Simulation summary

We ran rev-vdW-DF2 on the band of the bend of CH bonded to three C (mixed with the motion of the slab's own bonds; 8 modes per cell) at the reacting site after the step C-H* + MoO2Cl2 → C-MoO2Cl* + HCl on diamond (111) slab with every top-layer C capped by a single H (cell area 0.9 nm²) (remark: not checked against measurements; the product may have lower forms) and found that its infrared intensity (per cell, field normal to the surface) is 2.0 km/mol.
When SiH2(NEt2)2 adsorbed on α-cristobalite SiO2(101) with 4.9 single silanols per nm² (molecularly adsorbed at 0.61 per nm²) is calculated with r²SCAN+rVV10 (remark: this method missed its lab check), the adsorption energy (negative if bound) is -1.04 eV.